Crystal & Symmetry & Case & Theory & Remark & Result \\
\hline
Ge(100)-(2×1), with one H on each dimer atom, after adsorbing 3.1 HCl per nm² & - & removal of one surface atom as GeHCl2(g), 1.28 nm² cell & RPBE//r2SCAN+rVV10 & not checked against measurements; a rebuilt layer, which a real surface needn't reach; an upper bound & removal energy of the most easily removed site found, with surface species providing any ligands 1.89 eV \\
Hf_W substitutional defect in amorphous Ni$_{55}$W$_{45}$ & - & mean of the per-site values & PBEsol on r2SCAN geometries & not checked against measurements; a learned potential made the glass; only 1 site gave a value & formation energy of the substitutional atom, bulk Hf and W references -0.74 eV \\
gas-phase dissociation Y(NH2)(OiPr)2⁻ → Y(OiPr)2 + NH2⁻ & - & - & ωB97M-V//ωB97X-D3(BJ) & not checked against measurements & E$_{diss}$ at 0 K 3.73 eV \\
amorphous In-Ga-Zn-O (In:Ga:Zn = 1:2:1) & - & Ga atom (bonded to 5 O; 3.65 Å from the defect) at an O vacancy holding one H (charge -1; as H on metal; the missing O was bonded to 1 In and 2 Ga; nearest metals Ga at 1.9 Å, In at 2.0 Å, Ga at 2.5 Å, Zn at 2.7 Å and In at 3.1 Å) & LAK on r2SCAN geometries & such values missed their lab check; a learned potential made the glass; metals trap two of the electrons, and in HSE06 such forms are almost never as stable as charge +1; includes a lasting rearrangement of the glass & ⁷¹Ga NMR quadrupolar coupling parameter C_Q -9.2 MHz \\
gaseous Sb(NMe2) & - & name: (dimethylamido)antimony & G0W0@ωB97X-D3(BJ)//ωB97X-D3(BJ) & not checked against measurements; a ground state's spin is unsure & ionisation energy of occupied level 7, counted from the highest, degenerate levels grouped 13.4 eV; ionisation energy of occupied level 8, counted from the highest, degenerate levels grouped 14.0 eV; ionisation energy of occupied level 9, counted from the highest, degenerate levels grouped 14.2 eV; ionisation energy of occupied level 10, counted from the highest, degenerate levels grouped 15.0 eV; ionisation energy of occupied level 11, counted from the highest, degenerate levels grouped 15.3 eV; ionisation energy of occupied level 12, counted from the highest, degenerate levels grouped 15.6 eV \\
C out-diffusion at the Si/Ti-terminated Ti$_{5}$Si$_{3}$(0001) surface & - & 2.1 × 10¹⁴ C atoms/cm², migration from the most favorable site 2.15–4.3 Å deep to the most favorable one no deeper than 2.15 Å & RPBE + harmonic transition-state theory on rescaled rev-vdW-DF2 geometries and vibrations & not checked against measurements & common logarithm of the first-order rate constant (s⁻¹) at 200 °C -21.3; common logarithm of the first-order rate constant (s⁻¹) at 300 °C -15.3; common logarithm of the first-order rate constant (s⁻¹) at 400 °C -11.1 \\
bare Ru(0001) & - & C atom (bonded to 3 H and C; one of 3 alike) of intact adsorbed tBuCOOH, coverage 0.99 per nm² & RPBE ΔSCF on r2SCAN+rVV10 geometries & not checked against measurements; the hole is probably overscreened in this small cell; a charge-transfer final state, so the main line may lie higher & core-level C 1s binding-energy shift (relative to C bonded to 3 H and C in gaseous tBuCOOH, a mean over 3 such atoms, after adding the adsorbate-free surface's work function) -0.05 eV \\
O at an interstitial site in low-density amorphous InGaZnO$_{4}$, ρ = 5.53 g cm⁻³ & - & charge -2, as an oxide ion, with O bonded to Zn at 1.92 Å, In at 2.05 Å, In at 2.18 Å & r2SCAN & a learned potential made the glass & highest harmonic frequency from a partial Hessian of the defect atoms only 557 cm⁻¹; q$_{Bader}$ of that O -1.28 e \\
vapor-phase conversion of HfH$_{2}$F$_{2}$ and SiH$_{4}$ into HfH$_{3}$F and SiH$_{3}$F by exchange of ligands & - & - & ωB97M-V//ωB97X-D3(BJ) & not checked against measurements & ΔH of reaction at 298 K 117.7 kJ/mol; ΔG$_{r}$ at 1 bar and 100 °C 114.8 kJ/mol; ΔG$_{r}$ at 1 bar and 200 °C 114.1 kJ/mol; ΔG$_{r}$ at 1 bar and 300 °C 113.3 kJ/mol; ΔG$_{r}$ at 1 bar and 400 °C 112.5 kJ/mol \\
amorphous indium gallium oxide with an atomic In:Ga ratio of 1:5 & - & O atom (bonded to 3 Ga; 2.67 Å from the defect) at an O vacancy (charge +2; the missing O was bonded to 3 Ga; nearest metals Ga at 2.1 Å, Ga at 2.5 Å, Ga at 2.8 Å, Ga at 3.1 Å and Ga at 3.2 Å) & r2SCAN & such values missed their lab check; a learned potential made the glass & C_Q(¹⁷O) 5.83 MHz; electric field gradient asymmetry parameter 0.08 \\
amorphous In-Ga-Zn oxide (In:Ga:Zn = 5:1:6) & - & O atom (bonded to 2 In and 1 Zn; 3.20 Å from the defect) at interstitial H (charge -1; as a hydroxyl; nearest metals Zn at 2.4 Å, In at 2.4 Å, Zn at 2.4 Å, In at 2.5 Å and Zn at 2.9 Å) & LAK on r2SCAN geometries & such values missed their lab check; a learned potential made the glass; the structure isn't a minimum in HSE06; it may ionize in a larger cell; metals trap two of the electrons, and in HSE06 such forms are almost never as stable as charge +1 & C_Q(¹⁷O) 4.18 MHz \\
amorphous Ga-Zn oxide (Ga:Zn = 2:1) & - & Ga atom (bonded to 4 O at 1.83 to 1.89 Å) (the highest in coupling of 3 such), defect-free, quenched sample 7 & HSE06 on r2SCAN geometries & such values missed their lab check; a learned potential made the glass & ⁷¹Ga NMR quadrupolar coupling parameter C_Q 19.0 MHz \\
water-induced Si–O bond scission of Si(OH)$_{3}$-OH in aqueous medium & - & model with 4 extra explicit waters, reacting associatively in pure water & DLPNO-CCSD(T)/CBS//B3LYP-D4 plus ωB97M-V/SMD solvation & this method missed its lab check; the change with temperature is unreliable & log10 k (Eyring, per bond, k in s⁻¹, 80 °C, pure water) -3.4; log10 k (Eyring, per bond, k in s⁻¹, 160 °C, pure water) -2.4 \\
ordered Mg$_{0.125}$Zn$_{0.875}$Se & No. 216 & Fe$_{Zn}$, ordered-alloy host, defect on the 24g position with 4 Se neighbours (mean distance 2.46 Å), pure elements as chemical-potential references, Δμ = 0 & HSE06 & a hybrid suits this metal reservoir poorly; not checked against measurements & defect formation energy at mid-gap 0.39 eV; ground-state defect charge for E$_{F}$ − E$_{V}$ = E$_{g}$/2 0.00 e; formation energy (charge +1, Fermi level at VBM) 0.04 eV; formation energy (charge 0, Fermi level at VBM) 0.39 eV \\
Sc in place of one Pd atom 1.9 Å below the Pd(100) surface & - & - & rev-vdW-DF2 & - & h_Sc above the clean-surface top atomic plane -1.84 Å; Δr(Sc) relative to the lattice site 0.09 Å; Sc–Pd NN distance 2.73 Å; q$_{Bader}$(Sc) 1.54 e; largest atomic displacement in the host lattice 0.05 Å \\
hydroxylated monoclinic-phase HfO$_{2}$(-111) at 2.3 terminal plus 2.3 bridging OH per nm² & - & reaction O-TaCl4* + H2O → O-TaCl3(OH)* + HCl (co-reactant's ligand exchange; following O-H* + TaCl5 → O-TaCl4* + HCl; the grafted Ta is bonded to two O of the surface), lateral cell size 1.31 nm² & r2SCAN+rVV10 & the reference surface relaxed to a lower form; the surface rearranged as it relaxed & ZPE correction to the reaction energy from separated reactants to separated products -0.07 eV \\
IrO$_{2}$ & No. 136 & K$_{Ir}$ & r2SCAN & not checked against measurements & heat of solution of potassium (references: bulk K and bulk Ir) 2.96 eV \\
single indium vacancy near the interface of fully strained In$_{0.5}$Ga$_{0.5}$As on (001)-oriented InP & - & 5.1 Å deep in In$_{0.5}$Ga$_{0.5}$As, measured from interface 1, 4-fold coordinated by As & HSE06 & one site in one model; the defect moves or rebonds away from this site & total spin magnetic moment (q = +3) 0.00 μB; shortest As-As distance across the vacancy in charge state +3 2.48 Å \\
ordered Hf$_{0.5}$Zr$_{0.5}$O$_{2}$ & No. 7 & N$_{O}$-Sc$_{Hf}$ pair, polar orthorhombic phase, Hf and Zr in alternate (001) planes, charge +3, spin 1/2, on the O site with 2 Hf and 1 Zr at a mean 2.11 Å, about C1 symmetry, nucleus: Zr with 7 O at 2.09 to 2.31 Å, 3.06 Å from the atom with the most spin & HSE06 & the isotropic part lacks core polarization & ⁹¹Zr anisotropic hyperfine coupling constant b (A∥ = a + 2b) -3.39 MHz \\
Si-I & - & Sn$_{Si}$-Te$_{Si}$ pair, M$_{tot}$ = 0 μ_B at q = +2, M$_{tot}$ = 1 μ_B at q = +1 & HISS & such values missed their lab check & vertical emission energy for recombination of a conduction band electron with the defect in charge state +2 0.35 eV; vertical optical transition energy for electron ionization at q = +1 0.41 eV; vertical emission energy for radiative hole capture at charge state +1 1.01 eV; optical ionization energy (vertical) for hole detrapping from charge +2 1.07 eV \\
freestanding ZrO$_{2}$ membrane with (111) faces and 6 cation layers, derived from the polar oIII polymorph (Pca2_1) & - & polarization along c, 1 OH⁻ added on the face P points toward and 1 H⁺ on the face it points away from, 2 Y replacing Zr with 1 O vacancy per 46 Å² cell, dopants in the first cation layer of the face P points away from & r2SCAN+rVV10 & this method missed its lab check; includes a lasting rearrangement of the host & E$_{seg}$ (vs. film center, negative = favorable) -0.662 eV per Y \\
h-BN & - & Al$_{B}$-Be$_{B}$ pair, at the measured lattice, charge +1, spin 1, about C1 symmetry, nucleus: B with 3 N at 1.42 to 1.44 Å, 1.42 Å from the atom with the most spin & r2SCAN on HSE06 geometries & in a test radical the isotropic part was over 25% off the all-electron value & isotropic component of the boron-11 hyperfine interaction -13.4 MHz; ¹¹B anisotropic hyperfine constant b (A∥ = a + 2b) 1.76 MHz \\
GaSb & No. 216 & Ge_Sb at the Sb core of the 90° Shockley partial dislocation, Burgers vector 1/6⟨112⟩, line along ⟨110⟩, glide plane (111), core structure: glide set, with the double-period reconstruction, one defect per 17.3 Å of line & r2SCAN & this method missed its lab check in Si; includes the potential of a charged line, which depends on the cell & defect–dislocation binding energy for q = -1, positive for attraction 0.41 eV \\
hydroxylated (101) surface of α-cristobalite SiO$_{2}$, 4.9 OH nm⁻², all single silanols & - & reaction O-La(iPrCp)2* + O3 → O-La(iPrCp)(iPrCpO3)* (oxidant's insertion; following O-H* + La(iPrCp)3 → O-La(iPrCp)2* + iPrCpH; the grafted La is bonded to two O and two OH of the surface), lateral cell area of 1.63 nm² & HSE06-D3(BJ)//r2SCAN+rVV10 & not checked against measurements; a barrierless path may exist; a higher saddle may lie on the way; its electronic state is in doubt; one determinant describes ozone poorly; other bonds change too; the reference surface relaxed to a lower form & activation energy of the reverse reaction 2.95 eV \\